compound & symmetry & method & remark & highest zone-center phonon [cm-1] \\
\hline
HgBe$_{3}$S$_{4}$ & P3m1 & SevenNet-0 (machine-learned potential) & without LO-TO splitting & 636 \\
Sn3S4Se2 & P3m1 & MACE-MPA-0+D3(BJ) (machine-learned potential) & without LO-TO splitting & 337 \\